Q: What does PBEsol give for BaTa2O6 (C2/m)?
A: The hole conductivity effective mass (directional harmonic mean) is 1.256 m₀, the arithmetic mean of the Voigt and Reuss shear moduli is 44.34 GPa, the Young's modulus (Voigt–Reuss–Hill average) is 114.8 GPa, the VRH Poisson's ratio is 0.294 and the polycrystalline longitudinal sound velocity is 4.631 km s⁻¹.

Task: estimate the r2SCAN result for substitutional Co (Co_Cu) in Cu (with 12.5% cobalt).
Answer: degree of spin polarisation around EF -15.80 %, total spin moment per cell 1.8 Bohr magnetons and maximum local spin moment 1.867 Bohr magnetons

Q: What does HSE06 give for a neutral Sn-on-S antisite defect (Sn_S) (next to 3 Pb and 2 Sn) in Pb₃SnS₄ (Amm2) (24 atoms per supercell) (remark: doubtful: the moment doesn't fit the electron count, so bands are partly filled on this k-mesh)?
A: The total spin moment per cell is 1.25 Bohr magnetons and the maximum local spin moment is 0.235 Bohr magnetons.

Task: estimate the LDA result for Si substituting for Ga (next to 12 Ga) in AgGa7 (Fm-3m) (1 in 28) (remark: doubtful).
Answer: DOS near EF (about ±0.4 eV) 0.415 states/eV per atom

Q: What does r2SCAN+rVV10 give for the (110) half-Heusler ZrNiGe surface (4.1 Å thick layer)?
A: The EA is 3.68 eV.

Q: What does HSE06 give for a substitutional Al impurity at the Cu site (Al_Cu) in B2 PdCu (Pm3̄m) (substituted fraction x = 1/16)?
A: The substitutional energy is -3.13 eV.

Task: estimate the HSE06 result for the (010) In₂AlNP₂ surface (Imm2) (7.9 Å thick layer).
Answer: ionization potential (IP) 4.88 eV

Q: What does r2SCAN give for the (100) CaMgSi₂P₄ surface (I4̄) (6.3 Å thick layer)?
A: The EA is 5.45 eV.

Task: estimate the HSE06 result for a neutral Al vacancy (V_Al) in MgHfAl₂ (P4/mmm) (32 atoms per supercell).
Answer: DOS near EF (about ±0.4 eV) 0.274 states/eV per atom

Q: What does r2SCAN+rVV10 give for the (112̄0) CoCu surface (R3̄m) (5.0 Å thick layer)?
A: The surface energy per unit area is 2.51 J m⁻².

Task: estimate the HSE06 result for Gd substituting for Bi in Bi2O2Te (I4/mmm) (1 in 10).
Answer: substitutional energy -5.58 eV

Q: What does PET-MAD-S 1.6 (machine-learned potential) give for a neutral Al-on-Rh antisite defect (Al_Rh) in Hf₃Rh₂NiInAl₂ (Cm) (27-atom cell, μi = μi(pure element))?
A: The defect formation energy is 1.52 eV.